Simulation summary

reaction Ir(EtCp)(CO)2* → Ir(cyclo[C(CHCH3)CHCHCHCH])(CO)2* + H* on Ir(111) precovered with 1.9 (EtCp) per nm², periodic surface cell of 1.61 square nanometres by r2SCAN+rVV10//rev-vdW-DF2 (remark: the same calculation in rev-vdW-DF2 missed its lab check on clean surfaces' barriers; an adsorbate's ring lies on the surface, and has nearly left its metal) => reaction barrier measured from the adsorbed reactant 0.54 eV